Simulation summary

* Cs2SnGeBr6 [Pm]: r²SCAN+rVV10 net spin moment 0.00 μ_B/atom
* KCu2F7 [Immm]: DFT-r2SCAN calculated min. direct gap 1.62 eV
* Ag2HgSI2 [Cmc21]: DFT-HSE06 calculated band gap 2.38 eV
* Ba2YbCl6 [P-3m1]: the free ion's multiplets effective paramagnetic moment μ_eff of the isolated f-electron ion at 300 K 0.00 μB
* Ba3BiO3Br3 [R3m]: an optimally tuned hybrid (PBE-based) tuned SR EXX fraction 47.9 %, spread of the Wannier function used for tuning 1.89 Å²
* Mg2NiRu3Sb2 [P-4m2]: DFT-r2SCAN net spin moment 0.00 μ_B/atom
* AgBS2 [I-42d]: r²SCANh volume per atom 16.1 Å3/atom
* Sm3Tl4 [R-3]: DFT-PBE ρ_calc 10.50 g/cc, formation energy ΔE_cp relative to the most competing phases 1 meV atom⁻¹, density of states at the Fermi level 0.70 per eV per atom
* BaB6 [Pm-3m]: DFT-PBE ρ_calc 4.32 g/cc, atomization energy per atom 6.06 eV/atom, density of states at the Fermi level 0.02 per eV per atom; vs experimental value: density = 4.36 g/cm³ (cubic, 289 K)
* CeGaSi2 [P-3m1]: DFT-r2SCAN net spin moment 0.24 μ_B/atom
* PH5Cl4 [C2/m]: r²SCAN+D4 ρ_calc 1.62 g/cc
* Li2ZnH4 [Fd-3m]: DFT-HSE06 calculated min. direct gap 4.42 eV
* VOF [P41212], transition: Curie: r²SCAN+rVV10 fit to orders, mean field T_C^MFA (total-energy mapping) 291 K
* MgCoF5 [C2/c]: r²SCAN+U volume per atom 12.0 Å3/atom
* NiFeSe4 [P21/c]: DFT-r2SCAN largest atomic magnetic moment 1.16 μB, saturation magnetisation μ_0M_s 0.00 T, E(lowest non-FM order) − E(FM) -79 meV per magnetic atom
* PbCl2-type BaI2: r²SCAN+rVV10 net spin moment 0.00 μ_B/atom
* BiSc(BO3)2 [R32]: DFT-HSE06 calculated band gap 5.06 eV
* Hg3Ga4Se9 [C2]: DD-RSH-CAM with spin-orbit coupling calculated band gap 1.80 eV
* LiTiPdGa [F-43m], temperature: 300, doping: 20: a constant relaxation time in r²SCAN with spin-orbit coupling Seebeck coefficient at 300 K and an electron concentration of 10²⁰ cm⁻³ in the constant relaxation time approximation -309 uV/K, thermopower at 300 K for hole doping of 10²⁰ cm⁻³ within the constant scattering time approximation 321 uV/K
* ZnNi(CN)2 [R3m]: DFT-r2SCAN volume per atom 11.5 Å3/atom
* NbRh3B [Pm-3m]: DFT-r2SCAN volume per atom 13.5 Å3/atom
* Cu3NbSe4 [P-42m]: vdW-DF-cx net spin moment 0.00 μ_B/atom
* NiAuF6 [P-1]: r²SCAN+U ρ_calc 5.48 g/cc, formation energy ΔE_cp relative to the most competing phases 145 meV atom⁻¹
* wurtzite MgS [P63mc]: DFT-r2SCAN electronic contribution to the dielectric constant from r2SCAN 3.76; vs experimental value: MgS (rock salt, Fm-3m): electronic permittivity = 5.1